At the ωB97X-D3(BJ) level, gaseous LaMe⁻ (doublet, anion of: methyllanthanum) shows a La-C distance of 2.501 Å.